Computed values

Compound, Case, Functional, Remark, Mean length of the stretching bonds [Å], Cartesian force constant between the bond's two atoms (along the bond) [eV/Å²], Share of the named motion in the band [%]
alpha-cristobalite SiO2 (101) surface carrying 4.9 × 10¹⁴ single silanols/cm², "band of the antisymmetric C-H stretch of CH2 bonded to two C (mixed with the antisymmetric C-H stretch of CH3 bonded to C; antisymmetric C-H stretch of CH2 bonded to C and Si; one mode per cell) at the reacting site after the step O-H* + Si(nPr)(OMe)3 → O-Si(nPr)(OMe)2* + MeOH, A_cell = 1.6 nm²", r²SCAN+rVV10, the product may have lower forms, 1.095, 29.2, 62